First-principles data

1. TiNb3CN3 (R3m, #160): PBEsol atomic volume 10.4 Å³ per atom
2. Fe6Co3Pt4Ni3 (Cmmm, #65), substitutional Cr on the Fe site (CrFe) (next to 2 Co, 4 Fe, 2 Ni and 4 Pt), 1 in 12: HSEsol density of states within about 0.4 eV of the Fermi energy 0.282 states/eV per atom, spin polarization P close to the Fermi level -29.65 %, net spin magnetic moment per cell 59.55 μ_B, maximum spin magnetic moment on a single atom 3.483 μ_B
3. Ni3In (P63/mmc), Ag substituting for In, 1 in 6: OFR2 (remark: doubtful: it includes the strain energy of another functional's geometry) substitution energy 1.47 eV
4. YAl3C3 (P6_3/mmc, #194), substitutional Ge on the Al site (GeAl) (3-fold site), 1 in 24: LDA (remark: doubtful: it includes the strain energy of another functional's geometry) substitution energy 1.54 eV
5. ordered PdSe1.75S0.25 (P3m1, #156): PET-OMat-S (machine-learned potential) (remark: doubtful: it includes the strain energy of another functional's geometry) formation energy -0.27 eV per atom
6. La2PdCuGe2 (P-6m2), (11-20) surface, 6.4 Å film: optB88-vdW vacuum work function 3.43 eV
7. FePd4 (I4/m, #87), (110) slab, 4.3 Å film: r2SCAN magnetic moment 0.95 μB/atom
8. BaCuSi (P4/nmm, #129), (100) slab, 6.2 Å film: HSE12+SOC density of states within about 0.2 eV of the Fermi energy 0.360 states/eV per atom
9. BaAgPdZn2 (F222, #22): r2SCAN (remark: doubtful: a label or description may not fit the structure that was computed) mixing energy relative to BaAg2Zn2 and BaPd2Zn2 in the I4/mmm structure 16.60 meV atom⁻¹
10. Sr2LaAg6 (P6/mmm), (10-10) surface, 7.1 Å film: r2SCAN average nearest-neighbor distance ⟨d_NN⟩ 2.913 Å, z_max − z_min of the slab's atomic positions 4.710 Å, smallest interatomic separation 2.708 Å
11. Ti3Mo (Imma, #74): EAM (force field) (remark: doubtful) VRH shear modulus G 52.29 GPa, isotropic Young's modulus in the Voigt–Reuss–Hill (VRH) scheme 139.1 GPa, ν_VRH 0.330, longitudinal wave speed c_L in a polycrystal 5.947 km/s, polycrystalline transverse sound velocity 2.997 km/s, elastic Debye temperature θ_D 388.5 K; vs expt.: Ti0.75Mo0.25 (alloy, bcc (β), Im-3m): Debye temperature 320 K (calorimetric, low-temperature specific heat)
12. Rb10CuAuO4Te2 (I4/mmm, #139): HSE06 energy at which optical absorption first reaches 10 per micrometre 3.846 eV, power reflection coefficient at 589 nm 8.948 %, refractive index n (λ = 589 nm) 1.854, 589 nm extinction coefficient 0.000, refractive index n (λ = 193 nm) 1.912, 193 nm extinction coefficient 1.060
13. Au8Ga2Sb (C2/m, #12): r2SCAN-L (remark: doubtful: the k-mesh, or the interpolation on it, may be too coarse) density of states within about 0.4 eV of the Fermi energy 0.321 states/eV per atom
14. α-Ti3C2Si, substitutional Ge on the C site (GeC), 1 in 16: r2SCAN density of states within about 0.4 eV of the Fermi energy 0.315 states/eV per atom
15. Y2Pd5Cu5 (Pmmm, #47): HSE06 density of states within about 0.4 eV of the Fermi energy 0.261 states/eV per atom
16. AuAg2 (Fddd, #70): PBEsol density of states within about 0.4 eV of the Fermi energy 0.289 states/eV per atom